Computed values

a regular Si-Si bond with added H near the interface of SiO2 on Si0.75Ge0.25(001) strained to Si, 1.6 Å into the Si0.75Ge0.25 from interface 1 by HSE06 (remark: one site in one model; its depth differs with its charge; not checked against measurements) => energy gained by moving H from an interstitial site 8.3 Å into Si$_{0.75}$Ge$_{0.25}$ to the bound site, E$_F$ at the conduction-band edge of Si$_{0.75}$Ge$_{0.25}$ 0.13 eV